Calculated properties

MACE-MPA-0 (machine-learned potential) run on tetragonal Sn5CaBa4O15 (space group No. 123) finished: cell volume per atom = 14.4 Å3/atom
rev-vdW-DF2 run on trigonal WSSe (space group No. 164) finished: isotropic shear modulus μ (Hill approximation) = 38.79 GPa, VRH-averaged elastic modulus E = 94.29 GPa, c11 = 216.7 GPa, c12 = 45.89 GPa, c13 = 11.39 GPa
HSE06@PBE run on LaYNb2O8 (space group C2), +1.12% shear strain between [001] and [010] finished: calculated min. direct gap = 5.765 eV
PET-OMat-S (machine-learned potential) run on cubic Mg4NaRb3F12 (space group No. 229), +2.25% isotropic strain within the (111) plane finished: strain energy = 5.633 meV per atom, mean in-plane normal stress in the tension-positive convention = 2.858 GPa
mBJ run on tetragonal SnPbCs2F6 (space group No. 123) finished: calculated min. direct gap = 2.865 eV
revPBE run on Al (space group Fm-3m) finished: electronic DOS in a window of about ±0.2 eV centered on the Fermi energy = 0.398 states/eV per atom, mean Fermi velocity ⟨vF⟩ = 15.03 10⁵ m/s, isotropic shear modulus μ (Hill approximation) = 30.85 GPa, VRH-averaged elastic modulus E = 81.64 GPa, c11 = 112.0 GPa, c12 = 59.44 GPa; vs measured: shear modulus = 27 GPa (291 K), Young's modulus = 70 GPa (bulk), C11 = 107 GPa (fcc, single crystal), C12 = 60.7 GPa (fcc, 298 K)
SevenNet-l3i5 (machine-learned potential) run on monoclinic ordered Sn0.25Ge0.75Te (space group No. 8) finished: formation energy per atom = -0.14 eV atom⁻¹
MACE-MPA-0 (machine-learned potential) run on PdTe2 (space group P-3m1), -2% uniaxial strain along [1-100] finished: strain energy = 1.894 meV per atom, σ_uniaxial (tensile > 0) = -1.183 GPa